Formula & System & Theory & Remark & Result \\
\hline
Ga-substituted rutile TiO₂ (8-f.u. supercell, 2 Ga_Ti, 1 oxygen vacancy) & lowest-energy site configuration examined, film of (001) orientation biaxially strained to +2%, P1 space group, axes as in ideal rutile with b ≥ a & DFT (LDA) & not checked against measurements & unit-cell edge length a 4.641 Å; lattice parameter b 4.641 Å; c lattice parameter 2.907 Å; volume per f.u. 31.30 Å3; largest departure of a unit-cell angle from 90° 1.8 ° \\
w-AlN with 33.3% Sc on the cation sublattice, ordered as complete columns parallel to c & Al₃₂Sc₁₆N₄₈ cell at its equilibrium lattice parameters & DFT-HSE06 & - & unit-cell edge length a 3.261 Å; c-axis lattice constant 5.006 Å \\
calcium-doped HfO₂ in the polar Pca2_1 phase, Ca on 3.12% of cation sites with compensating V_O on 1.56% of O sites & (111) film, in-plane biaxial strain -1%, a single quasi-random Hf₃₁CaO₆₃ configuration & DFT (LDA) & not checked against measurements & unit-cell edge length a 5.163 Å; lattice constant b 4.966 Å; c-axis lattice constant 5.001 Å \\
rutile-phase TiO₂ containing 1 Nd and 1 Ta in place of Ti atoms per 8 formula units & lowest-energy configuration found, relaxed to zero stress, space group P1, parent rutile axes with a ≤ b & r2SCAN+rVV10 & not checked against measurements; functionals give different forms of the rutile cell & unit-cell edge length a 4.718 Å; lattice parameter b 4.736 Å; c lattice parameter 3.068 Å; volume per f.u. 34.23 Å3; largest departure of a unit-cell angle from 90° 2.7 ° \\